Zn2HgMgTe4 in #156, neutral vacancy on the magnesium sublattice (V_{Mg}), pure-element reservoirs, 32-atom supercell | LDA | E_f 3.24 eV
cesium manganese bromide (CsMnBr3) in #194, (10-10)-oriented surface, 19.6 Å thin film | HISS (remark: not the ground state) | maximum site-projected spin moment 4.692 Bohr magnetons
ZrHf4S9Se in #156, neutral hafnium self-interstitial (Hf_{i}), pure-element reservoirs, 60-atom supercell | r2SCAN+D3(BJ) (remark: doubtful) | E_f -1.14 eV
RhLiNa2H6 in #164, neutral vacancy on the lithium sublattice (V_{Li}), 60-atom host supercell | r²SCAN | mean outward displacement of first-shell atoms from the defect site -0.080 Å | maximum displacement of a host atom from its unrelaxed position 0.105 Å
Ga2Ag2Ca in #129, (100)-oriented surface, 6.4 Å thin film | GAM | WF 3.50 eV
RuLa2NaO6 in #14, rhodium substituting for ruthenium (Rh_{Ru}), 1 of 4 replaced | r2SCAN+rVV10 (remark: not the ground state; doubtful) | M_tot per cell 7 Bohr magnetons | maximum site-projected spin moment 1.749 Bohr magnetons
purple plague (AuAl2) in Fm-3m | HSEsol | electronic density of states near the Fermi level (within about 0.4 eV) 0.264 states/eV per atom
NaH2S2O4 in #5 | r2SCAN-L | computed largest spacing between adjacent energy levels near the Fermi level 3.753 eV | computed HOMO-LUMO gap 3.753 eV
Sn4Cu2Ni in #12, (001)-oriented surface, 15.4 Å thin film | LDA (remark: doubtful: it includes the strain energy of another functional's geometry) | E_surf 0.85 J m-2
Al5P4As in #8 | LDA | directionally averaged hole effective mass (harmonic mean) 0.360 m0
CoPtGe4 in R-3m, (11-20) surface, 6.1 Å film | r2SCAN+rVV10 | E_surf 1.28 J m-2
FeMn2As in #216 | PET-OMat-S (machine-learned potential) | G_VRH 73.69 GPa | VRH Young's modulus 195.3 GPa | stiffness matrix element C11 257.7 GPa | stiffness matrix element C12 151.0 GPa | stiffness matrix element C44 91.47 GPa | ν (Hill average) 0.326
Ca3IrIn3Ge2 in P31m, As substituting for Ge, 1 in 6 | AM05 (remark: doubtful: it includes the strain energy of another functional's geometry) | substitution energy E_sub -0.98 eV
SrSn2As2 in R-3m, (11-20) surface, 6.3 Å film | HSE (remark: doubtful: it includes the strain energy of another functional's geometry) | E_surf 0.50 J m-2
PtHgCl6 in #12, two-dimensional crystal, 2-layer slab | HSE06+D3 | cleavage energy E_cl 0.18 J m-2
Rb2Cs3I5 in #12, (100)-oriented surface, 15.3 Å thin film | HSE | VBM depth below vacuum 5.51 eV